## rhombohedral ordered Hg₀.₂₅Cd₀.₇₅S in R3m, in the unit cell of HgZn₃S₄
r2SCANh results
calculated band gap: 1.8 eV